Q: What does r2SCAN+U give for a (10-1)-oriented surface of Mn2CrSbO6 (P-1, #2)?
A: The ionisation energy is 4.48 eV.

Q: What does r2SCAN+rVV10 give for a (102)-oriented surface of ordered GaSb0.75As0.25 (I-42m, #121)?
A: The ionisation energy is 4.81 eV.

Q: What does r2SCAN+rVV10 give for a (110)-oriented surface of TiSn6O8 (F-43m, #216)?
A: The ionisation energy is 5.46 eV.

Q: What does r²SCAN give for a (103)-oriented surface of La2CoO4 (I4/mmm, #139)?
A: The ionisation energy is 4.56 eV.

Task: estimate the r²SCAN result for a (01-12)-oriented surface of delafossite AuAlO2 (R-3m, #166).
Answer: ionisation energy 4.72 eV

Task: estimate the r2SCAN+rVV10 result for a (001)-oriented surface of anti-Ruddlesden-Popper Sr4P2O.
Answer: ionisation energy 3.17 eV

Task: estimate the r2SCAN+rVV10 result for a (100)-oriented surface of PtRuP8F24 (Cmm2, #35).
Answer: ionisation energy 5.87 eV

Q: What does r²SCAN give for a (100)-oriented surface of GaN (P42/mnm, #136)?
A: The ionisation energy is 5.75 eV.
Experimentally, GaN (P63mc) has an ionisation energy of 7.5 eV (p-type; sum of electron affinity and band gap).

Task: estimate the r²SCAN result for a (100)-oriented surface of Be2AsN3 (Cmc21, #36).
Answer: ionisation energy 6.61 eV

Task: estimate the r²SCAN result for a (010)-oriented surface of Na2ZnSiO4 (Pc, #7).
Answer: ionisation energy 5.42 eV

Task: estimate the r²SCAN result for the (021) surface of LiMg2AlO4 (Cmmm).
Answer: ionisation energy 5.77 eV

Task: estimate the r2SCAN+rVV10 result for a (11-20)-oriented surface of Ga5AlSb5As (P3m1, #156).
Answer: ionisation energy 4.83 eV

Q: What does r²SCAN give for the (111) surface of NiCoO2 (C2/m)?
A: The ionisation energy is 4.80 eV.

Task: estimate the r²SCAN result for a (110)-oriented surface of Ca3Al2Si3O12 garnet.
Answer: ionisation energy 5.92 eV

Q: What does r²SCAN give for a (010)-oriented surface of CaB5O7F3 (Cmc21, #36)?
A: The ionisation energy is 8.88 eV.

Task: estimate the r2SCAN+rVV10 result for a (100)-oriented surface of PbSeO4 (I41/amd, #141).
Answer: ionisation energy 7.69 eV